## non-crystalline In–Ga–Zn oxide with [In]:[Ga]:[Zn] = 2:3:1, O atom (bonded to 1 In, 1 Ga and 1 Zn at 1.94 to 2.14 Å), defect-free, quenched sample 4
DFT-r2SCAN results
remark: such values missed their lab check; a learned potential made the glass
quadrupole coupling C_Q of ¹⁷O: 4.54 MHz
field-gradient asymmetry η: 0.43

## amorphous In-Ga-O with In:Ga = 1:2, O atom (bonded to 1 In and 2 Ga; 3.21 Å from the defect) at interstitial H (charge +1; as a hydroxyl; nearest metals Ga at 2.4 Å, Ga at 2.4 Å, Ga at 3.0 Å, Ga at 3.1 Å and In at 3.4 Å)
DFT-r2SCAN results
remark: such values missed their lab check; a learned potential made the glass
quadrupole coupling C_Q of ¹⁷O: 4.58 MHz
field-gradient asymmetry η: 0.73

## amorphous In-Ga-O with In:Ga = 2:1, O atom (bonded to 2 In and 1 Ga at 1.83 to 2.16 Å), defect-free, quenched sample 6
DFT-r2SCAN results
remark: such values missed their lab check; a learned potential made the glass
quadrupole coupling C_Q of ¹⁷O: 5.73 MHz
field-gradient asymmetry η: 0.42

## non-crystalline In–Ga–Zn oxide with [In]:[Ga]:[Zn] = 1:4:1, O atom (bonded to 1 In and 2 Ga; 2.73 Å from the defect) at an O vacancy holding one H (charge +1; as H on metal; the missing O was bonded to 3 Ga; nearest metals Ga at 1.8 Å, Ga at 2.0 Å, Ga at 2.5 Å, Ga at 3.4 Å and In at 3.6 Å)
LAK on r2SCAN geometries results
remark: such values missed their lab check; a learned potential made the glass
quadrupole coupling C_Q of ¹⁷O: 3.98 MHz

## amorphous In-Ga oxide (In:Ga = 1:5), O atom (bonded to 2 In and 1 Ga at 1.79 to 2.17 Å), defect-free, quenched sample 8
DFT-r2SCAN results
remark: such values missed their lab check; a learned potential made the glass
quadrupole coupling C_Q of ¹⁷O: 5.44 MHz
field-gradient asymmetry η: 0.49

## amorphous Ga-Zn-O with Ga:Zn = 1:2, O atom (bonded to 2 Ga and 2 Zn; to 2 Ga and 1 Zn without the defect; 3.67 Å from the defect) at interstitial H (charge -1; as H on metal; nearest metals Ga at 1.7 Å, Zn at 1.7 Å, Ga at 2.6 Å, Zn at 2.9 Å and Zn at 3.3 Å)
DFT-r2SCAN results
remark: such values missed their lab check; a learned potential made the glass; usually not the lowest form at this charge
quadrupole coupling C_Q of ¹⁷O: -2.69 MHz
field-gradient asymmetry η: 0.57

## non-crystalline In–Ga–Zn oxide with [In]:[Ga]:[Zn] = 2:1:3, O atom (neighbours Zn at 2.00 Å (which has 4 O), In at 2.12 Å (5 O), In at 2.20 Å (4 O), Zn at 2.27 Å (5 O); 2.88 Å from the defect) at an O vacancy (charge 0; the missing O was bonded to 3 In and 1 Zn; nearest metals Zn at 1.9 Å, In at 1.9 Å, In at 2.1 Å, In at 2.3 Å and Ga at 3.3 Å)
HSE06 on r2SCAN geometries results
remark: such values missed their lab check; a learned potential made the glass; the sign means little, as η is near 1
quadrupole coupling C_Q of ¹⁷O: -3.11 MHz
field-gradient asymmetry η: 0.92

## non-crystalline In–Ga–Zn oxide with [In]:[Ga]:[Zn] = 1:1:2, O atom (of a hydroxyl; neighbours Zn at 1.98 Å (which has 4 O), In at 2.24 Å (6 O), In at 2.39 Å (6 O); H at 0.968 Å; 0.97 Å from the defect) at interstitial H (charge -1; as a hydroxyl; nearest metals Zn at 2.4 Å, In at 2.6 Å, In at 2.7 Å, Ga at 2.9 Å and Zn at 2.9 Å)
LAK on r2SCAN geometries results
remark: such values missed their lab check; a learned potential made the glass; it may ionize in a larger cell; metals trap two of the electrons, and in HSE06 such forms are almost never as stable as charge +1; includes a lasting rearrangement of the glass
quadrupole coupling C_Q of ¹⁷O: -6.98 MHz
field-gradient asymmetry η: 0.07